First-principles data

- Ge2IrRhY2 (#26): r2SCAN elastic tensor component C44 67.2 GPa, elastic tensor component C55 71.6 GPa, elastic tensor component C66 85.8 GPa